Computed values

formula	system	functional	remark	average linear lattice strain if the cell were allowed to relax [%]	c-axis strain ε_c for an unconstrained cell [%]	lattice strain perpendicular to the c axis upon cell relaxation [%]	(Δa/a)/N_dopant [Å³]	theoretical bandgap variation arising from impurity-induced lattice strain alone [eV]
Ti-doped ZnO (P63mc, 2.08% of Zn sites substituted, 8.8×10²⁰ cm⁻³)	neutral dopants in a periodic supercell, undoped r2SCAN lattice parameters	r²SCAN	not checked against measurements	0.277	0.400	0.215	3.14	-0.015